Computed values

Crystal  System  Method  Remark  Initial-state contribution to the O 1s binding energy shift from the average over O atoms in the defect-free film [eV]  Initial-state contribution to the O 1s binding energy shift, referenced to the same atom with no defect present [eV]
non-crystalline InGaZnO₄  O atom (bonded to 2 In and 1 Ga; 2.57 Å from the defect) at interstitial H (charge -1; as H on metal; nearest metals In at 1.9 Å, In at 2.0 Å, Ga at 3.2 Å, Ga at 3.3 Å and Ga at 3.4 Å)  r²SCAN  not checked against measurements; a learned potential made the glass; usually not the lowest form at this charge; includes a lasting rearrangement of the glass; without the cell's charged background, about 0.2 eV higher per unit of positive charge; with the core hole its sign may differ  -0.47  -0.28